1. NbMoSeS2 (P2_1/m), compare: mixture: RPBE RPBE band gap 0.00 eV
2. Ho2CrO6 (holmium chromium oxide) (C2/c), compare: mixture: RPBE (remark: 4f levels left out) RPBE band gap 1.89 eV
3. LuAl2Si2 (lutetium aluminum silicide) (P-3m1), compare: mixture: RPBE RPBE band gap 0.00 eV
4. intermetallic Sc2ZrIn (P4/mmm), compare: mixture: RPBE RPBE band gap 0.00 eV